interstitial Cl in amorphous In-Ga-Zn oxide (In:Ga:Zn = 5:1:6) (mean over sites) was studied in HSE06 (relaxed in HSE06) + transition-state theory with r2SCAN prefactors (remark: a learned potential made the glass; not checked against measurements; a lower hop is often missed; one hop doesn't show how mobile it is), where its log10 of the lowest-barrier Cl jump rate, s⁻¹, charge state -1, T = 100 °C equals -8.3, its log10 of the lowest-barrier Cl jump rate, s⁻¹, charge state -1, T = 250 °C equals -2.1 and its log10 of the lowest-barrier Cl jump rate, s⁻¹, charge state -1, T = 400 °C equals 1.3. interstitial H in amorphous Sn-Zn oxide (Sn:Zn = 2:1) (mean over sites) was studied in HSE06 + transition-state theory with r2SCAN prefactors (remark: a learned potential made the glass; not checked against measurements; in r2SCAN it would probably ionise first at most sites; a larger cell would probably lower r2SCAN's barrier at some sites), where its log10 of the hop rate (s⁻¹) for the lowest-barrier H jump between metal atoms, charge state -1, 100 °C equals 2.4, its log10 of the hop rate (s⁻¹) for the lowest-barrier H jump between metal atoms, charge state -1, 250 °C equals 5.5 and its log10 of the hop rate (s⁻¹) for the lowest-barrier H jump between metal atoms, charge state -1, 400 °C equals 7.2. Within HSE06 (relaxed in HSE06) + transition-state theory with r2SCAN prefactors, interstitial hydrogen in amorphous gallium zinc oxide (Ga:Zn = 2:1) (mean over sites) (remark: a learned potential made the glass; not checked against measurements) is found to have a base-10 logarithm of the transition-state-theory rate (per second) for metal-bound H to hydroxyl conversion over the lowest barrier, q = -1, 250 °C of -1.2. Within HISS + transition-state theory with r2SCAN prefactors, H at an interstitial site in amorphous In-Sn-Zn oxide (In:Sn:Zn = 4:1:1 at. ratio) (mean over sites) (remark: a learned potential made the glass; not checked against measurements; leaves out hops that are too fast for the theory, which lowers the mean) is found to have a base-10 logarithm of the transition-state-theory rate (per second) of the lowest-barrier proton migration step to another O, q = +1, 400 °C of 8.7. interstitial hydrogen in amorphous indium yttrium oxide (In:Y = 5:1) (mean over sites) was studied in HSE06 + transition-state theory with r2SCAN prefactors (remark: a learned potential made the glass; not checked against measurements; in r2SCAN it would probably ionise first at some sites), where its log10 of the hop rate (s⁻¹) for the lowest-barrier H jump between metal atoms, charge state -1, 100 °C equals 2.1, its log10 of the hop rate (s⁻¹) for the lowest-barrier H jump between metal atoms, charge state -1, 250 °C equals 5.2 and its log10 of the hop rate (s⁻¹) for the lowest-barrier H jump between metal atoms, charge state -1, 400 °C equals 6.9. interstitial H in amorphous In2O3 (in cells of 150 atoms) (mean over sites) was studied in r2SCAN + transition-state theory (remark: a learned potential made the glass; not checked against measurements), where its base-10 logarithm of the transition-state-theory rate (per second) of the lowest-barrier proton migration step to another O, q = +1, 100 °C equals 4.1, its base-10 logarithm of the transition-state-theory rate (per second) of the lowest-barrier proton migration step to another O, q = +1, 250 °C equals 6.6 and its base-10 logarithm of the transition-state-theory rate (per second) of the lowest-barrier proton migration step to another O, q = +1, 400 °C equals 8.0. Within DD-PBE0 + transition-state theory with r2SCAN prefactors, an O vacancy in amorphous In-Ta oxide (In:Ta = 5:1) (mean over sites) (remark: a learned potential made the glass; not checked against measurements; leaves out hops that are too fast for the theory, which lowers the mean) is found to have a log10 of the vacancy jump rate in Hz at 100 °C, lowest-barrier jump, charge state +2 of 3.7, a log10 of the vacancy jump rate in Hz at 250 °C, lowest-barrier jump, charge state +2 of 6.4 and a log10 of the vacancy jump rate in Hz at 400 °C, lowest-barrier jump, charge state +2 of 7.3. H at an interstitial site in amorphous In-Si-Zn oxide (In:Si:Zn = 3:1:2 at. ratio) (mean over sites) was studied in HISS + transition-state theory with r2SCAN prefactors (remark: a learned potential made the glass; not checked against measurements), where its base-10 logarithm of the transition-state-theory rate (per second) of the lowest-barrier proton migration step to another O, q = +1, 100 °C equals 4.0, its base-10 logarithm of the transition-state-theory rate (per second) of the lowest-barrier proton migration step to another O, q = +1, 250 °C equals 6.7 and its base-10 logarithm of the transition-state-theory rate (per second) of the lowest-barrier proton migration step to another O, q = +1, 400 °C equals 8.2. Cl on O's site in amorphous In-Ga oxide (In:Ga = 2:1) (mean over sites) was studied in r2SCAN + transition-state theory (remark: a learned potential made the glass; not checked against measurements; a lower hop is often missed; one hop doesn't show how mobile it is), where its log10 of the lowest-barrier Cl jump rate, s⁻¹, charge state +1, T = 100 °C equals -9.1, its log10 of the lowest-barrier Cl jump rate, s⁻¹, charge state +1, T = 250 °C equals -2.8 and its log10 of the lowest-barrier Cl jump rate, s⁻¹, charge state +1, T = 400 °C equals 0.7. oxygen vacancy in amorphous Ga–Sn–Zn–O (Ga:Sn:Zn = 1:2:4) (mean over sites) was studied in HSE06 + transition-state theory with r2SCAN prefactors (remark: a learned potential made the glass; not checked against measurements), where its log10 of the vacancy jump rate in Hz at 100 °C, lowest-barrier jump, charge state +2 equals 4.5, its log10 of the vacancy jump rate in Hz at 250 °C, lowest-barrier jump, charge state +2 equals 7.0 and its log10 of the vacancy jump rate in Hz at 400 °C, lowest-barrier jump, charge state +2 equals 8.4. oxygen vacancy in amorphous In–Al–Zn–O (In:Al:Zn = 3:1:2) (mean over sites) was studied in r2SCAN + transition-state theory (remark: a learned potential made the glass; not checked against measurements), where its log10 of the vacancy jump rate in Hz at 100 °C, lowest-barrier jump, charge state +2 equals 4.8 and its log10 of the vacancy jump rate in Hz at 250 °C, lowest-barrier jump, charge state +2 equals 7.1.